formula; case; method; remark; H − H(separated reactants) at 298 K [kJ mol⁻¹]
the reactant complex of the gas-phase insertion RhCl(PF3)2 + SiF2 → Rh(SiClF2)(PF3)2; singlet; PBE0-D3(BJ)//ωB97X-D3(BJ); not checked against measurements; -162.6
the reactant complex of the gas-phase abstraction AlCl3 + H → AlCl2 + HCl; doublet; PBE0-D3(BJ)//ωB97X-D3(BJ); not checked against measurements; -15.2
product complex of the gas-phase ligand exchange Al(CH3CH(CH3)O)(CH3)2 + Zn(C2H5)2 → Al(CH3CH(CH3)O)(C2H5)(CH3) + Zn(C2H5)(CH3); in the singlet electronic state; PW6B95-D3(BJ)//ωB97X-D3(BJ); not checked against measurements; -91.1
the reactant complex of the gas-phase oxidative addition MoCp2 + SiH4 → MoH(SiH3)Cp2; triplet; r2SCAN-D4//ωB97X-D3(BJ); not checked against measurements; -8.8
reactant-complex minimum on the gas-phase potential energy surface for the protolysis TiCl₄ + (CH₃)₂NNH₂ → Ti(CH₃N(CH₃)NH)Cl₃ + HCl; in the singlet electronic state; PBE0-D3(BJ)//ωB97X-D3(BJ); not checked against measurements; -71.3
pre-reaction adduct MoO₂Br₂·SiH₃OH that goes on to form MoO(OSiH₃)(OH)Br₂ in the gas phase; "singlet; second reactant: a molecular model of a lone silanol, in its smallest model; surface modeled: silica"; r2SCAN-D4//ωB97X-D3(BJ); not checked against measurements; -27.2
reactant complex (RC) for the ligand-exchange reaction NbBr₅ + AlI₃ → NbBr₄I + AlBrI₂ in the gas phase; in the singlet electronic state; r2SCAN-D4//ωB97X-D3(BJ); not checked against measurements; -45.3
intermediate of the gas-phase ligand exchange Ir(acac)(CO)2 + SiCl4 → IrCl(CO)2 + SiCl3OC(CH3)(CHC(CH3)(O)); "singlet, with both the old and the new bonds; acac: acetylacetonate"; ωB97M-V//ωB97X-D3(BJ); not checked against measurements; 38.7